DFT results

compound  symmetry  system  method  remark  formation energy with Fermi level in mid gap [eV]
GaZnBaF7  P2_1/c  V_F center, site 4e at 0.02 0.52 0.73, in the growth that favours it most  r2SCAN with HSE06 band edges  further charges may be stable  -0.11
Y2SrO4  Fd-3m  Sr_Y center, in the growth that favours it most  r2SCAN with HSE06 band edges  further charges may be stable  0.01
Al2Ca3N4  C2/c  V_Ca center, site 4e at 0 0.1 0.25, in the growth that favours it most  r2SCAN with HSE06 band edges  -  1.39
PtGeSe  Pca2_1  P_Se center, in the growth that favours it most  r2SCAN with HSE06 band edges  -  0.58
triclinic Mo2Ag2O7  -  V_O center, site 2i at 0.17 0.05 0.67, in equilibrium with the phases into which the crystal would decompose  r2SCAN with HSE06 band edges  further charges may be stable  1.93
hexagonal antiperovskite Ba3SbN  -  Cr_Ba center, in the growth that favours it most  r2SCAN+rVV10 with HSE06 band edges  further charges may be stable  1.68
NaZnPO4  P21/c  Li on Zn's site, in the growth that favours it most  r2SCAN with HSE06 band edges  further charges may be stable  0.33
IrF3  R-3c  interstitial H, in the growth that favours it most  r2SCAN with HSE06 band edges  -  2.75